compound & space group & case & theory & result \\
\hline
C2 Nb4 S1 Se1 Te2 & Cm, No. 8 & under biaxial strain of +1.5% in the (100) plane & rVV10 & density of electronic states g(E) within roughly 0.2 eV on either side of the Fermi level 0.210 states/eV per atom; strain energy 6.405 meV/atom; average in-plane normal stress (+ tensile, − compressive) 3.615 GPa \\
tetragonal CaCuPN & P4/nmm, no. 129 & - & GGA-PBEsol & density of electronic states g(E) within roughly 0.2 eV on either side of the Fermi level 0.184 states/eV per atom; modulus of rigidity (Hill average) 62.94 GPa; Young's modulus (Voigt–Reuss–Hill average) 158.7 GPa; C11 181.0 GPa; C12 60.73 GPa; C13 67.11 GPa \\